[RPBE//r2SCAN+rVV10] surface-fluorinated β-Ga2O3(010), 11.6 F nm⁻², ligand transfer F* + SiBr(CH3)3 → Br* + SiF(CH3)3, which hands Br to a top Ga atom (originally bonded to 3 F and 2 O), 1.37 nm² supercell (remark: r2SCAN+rVV10 missed its lab check on barriers; a more strongly bound state lies off this path; the ligand ends on another atom; the surface is metastable, as it has a lower form): Ea,overall (largest rise from any state to a later one, incl. desorption) = 0.65 eV
[r2SCAN + Kubo-Greenwood on PBEsol geometries] AlNi (space group No. 221), randomly distributed Mg_Al substitutional defects, 12% of Al sites, equivalent to 6.1 per 100 total lattice sites, no thermal vibrations, isotropic average: residual resistivity ρ0 = 4.0 micro-ohm cm, concentration-normalised residual resistivity of the defects = 0.65 μΩ cm per % of sites
[binary-encounter-Bethe (BEB) theory on G0W0 levels//ωB97X-D3(BJ)] gaseous SbH2(SiMe3), name: dihydrido(trimethylsilyl)antimony (remark: not checked against measurements): electron impact energy at maximum σ_ion = 62 eV
[r2SCAN] amorphous In-Ga oxide (In:Ga = 2:1), Ga atom (neighbours O at 1.87, 1.91, 1.92, 1.92 and 2.17 Å; nearest metal Ga at 2.94 Å; 3.84 Å from the defect) at interstitial H (charge +1; as a hydroxyl; nearest metals In at 2.3 Å, In at 2.6 Å, In at 2.7 Å, In at 2.7 Å and Ga at 3.0 Å) (remark: not checked against measurements; a learned potential made the glass; without the cell's charged background, about 0.2 eV higher per unit of positive charge; with the core hole its sign may differ): initial-state Ga 1s core-level shift (CLS) from the mean Ga binding energy in the defect-free film = 0.05 eV, ΔEB(Ga 1s, initial state) with respect to the same site in the defect-free cell = 0.37 eV
[HSE06 on r2SCAN geometries] amorphous In-Ga-Zn oxide (In:Ga:Zn = 10:1:1), O atom (bonded to 2 In and 1 Ga; 2.59 Å from the defect) at interstitial H (charge -1; as H on metal; nearest metals In at 1.9 Å, In at 2.1 Å, Ga at 2.3 Å, Ga at 2.6 Å and In at 2.8 Å) (remark: such values missed their lab check; a learned potential made the glass; usually not the lowest form at this charge): NQCC C_Q for ¹⁷O = 4.83 MHz
[LAK on r2SCAN geometries] AlN:S (P63mc, [S] = 3.0×10²¹ cm⁻³, 6.25% of N sites), periodic charge-neutral doping, pristine r2SCAN lattice constants, SOC not included (remark: not checked against measurements): S-projected weight of the conduction-band edge = 1.4 %, energy of the minority-spin conduction band edge relative to the majority-spin edge = -0.814 eV
[binary-encounter-Bethe (BEB) theory on G0W0 levels//ωB97X-D3(BJ)] gaseous MoCp2F, name: bis(cyclopentadienyl)fluoromolybdenum (remark: not checked against measurements): total electron ionization cross section at 8 eV = 0.729 Å², total electron ionization cross section at 10 eV = 1.83 Å², total electron ionization cross section at 12 eV = 3.61 Å², total electron ionization cross section at 15 eV = 7.06 Å², total electron ionization cross section at 20 eV = 13.6 Å², total electron ionization cross section at 30 eV = 22.9 Å²
[PBEsol ΔSCF on r2SCAN geometries] amorphous SiO2 film with TiN(001) top and bottom electrodes and 1.7 × 10¹⁴ cm⁻² of extra oxygen, N atom (bonded to 6 Ti at 2.05 to 2.20 Å; bonded to the added Ti; in the electrode's outer plane) at Ti on Si's site (2.1 Å into the amorphous SiO2 from the electrode's outer plane) in a stack (remark: atoms' shifts narrowly missed their lab check; one small model of the interface): N 1s BE shift vs. the same atom without the defect = 0.09 eV, initial-state component of the N 1s CLS vs. the same atom in the defect-free cell = 0.37 eV, screening part of the defect-induced N 1s core-level shift (same atom, with vs. without the defect) = -0.28 eV
[rev-vdW-DF2//r2SCAN+rVV10] CuCl(110), reaction Cu* + Cl* + iPrOH(g) → Cu(OiPr)* + HCl(g) at a top Cu atom (originally bonded to 3 Cl), 1.60 nm² cell (remark: not checked against measurements; the whole slab distorted, so it may not be the real surface): reaction energy of the ligand's uptake = 0.67 eV
[r2SCAN+rVV10] β-Si3N4 (0001) slab with 6.0 surface OH and 6.0 surface NH per square nanometer, etch step (*N)2(*NH)SiF + HF(g) + NH3(g) → (*N)2SiF2···*NH2 + NH3(g) (HF adding across the Si-N back bond (to *NH), with NH3 as the proton's relay), 1.50 nm² supercell (remark: this method missed its lab check on barriers; a lower path may exist; the surface is metastable, as it has a lower form): forward activation barrier starting from the adsorbed reactant = 1.64 eV, relative energy of the transition state, with the separated reactants as zero = 0.11 eV, reverse barrier from the adsorbed products = 0.80 eV, Ea,overall (largest rise from any state to a later one, incl. desorption) = 1.72 eV
[binary-encounter-Bethe (BEB) theory on Hartree-Fock orbitals with an ωB97M-V threshold] gaseous SnCl(NH2), name: amidochlorotin (remark: this method missed its lab check): maximum total ionisation cross section by electron impact = 9.83 Å²
[HSE06] Ga dangling bond (backed by two As and one O) with Ge in place of the Ga near the interface of Al2O3 on cation-terminated In0.5Ga0.5As(001), 0.3 Å from interface 2 on the In0.5Ga0.5As side, bottom cation-terminated In0.5Ga0.5As(001) surface in contact with Al2O3 (remark: one site in one model; shallow levels aren't counted; the defect moves or rebonds away from this site): stable charge state at the VBM of In0.5Ga0.5As = 2 e, most stable defect charge when the Fermi energy is at the bottom of the In0.5Ga0.5As conduction band = 0.00 e